| Formula | Case | Method | Remark | Mean static dielectric constant at fixed strain | Smallest principal component of the clamped static dielectric tensor | Intermediate principal static dielectric constant (strain-clamped) | Largest principal static dielectric constant at fixed strain |
|---|---|---|---|---|---|---|---|
| In+Ta co-substituted ZrO₂ with the tetragonal P42/nmc structure (cation-site fractions: 6.25% In, 6.25% Ta) | stress-free, one quasi-random Zr28In2Ta2O64 cell | r²SCAN | the same calculation in r2SCAN+rVV10 missed its lab check | 68.3 | 18.1 | 91.0 | 95.9 |
| monoclinic P21/c Hf₀.₅Zr₀.₅O₂ co-doped with Sc (12.5%) and Ta (12.5%) on the cation sublattice | stress-free, one quasi-random Hf12Zr12Sc4Ta4O64 cell | HSE | - | 18.8 | 15.6 | 19.4 | 21.4 |